DFT results

InAs in F-43m (in uniaxial strain normal to (100), lateral lattice held) was studied in HSE06 on r2SCAN geometries (remark: not checked against measurements), where its ideal strength under uniaxial strain (estimated at the r2SCAN peak strain) equals 16.0 GPa.